Calculations on carbon-doped 2H-MoS2 (P63/mmc) at a doping level of 7.7×10²⁰ atoms/cm³ (2.08% S-site substitution) (layered crystal in bulk form, neutral dopant superlattice, r2SCAN+rVV10 cell parameters of the undoped host, SOC excluded) with LAK on r2SCAN+rVV10 geometries (remark: not checked against measurements) yield a height of the K conduction valley above the conduction band minimum, undoped host of 0.040 eV and a change on doping of the K conduction-band valley energy relative to EC of -0.084 eV.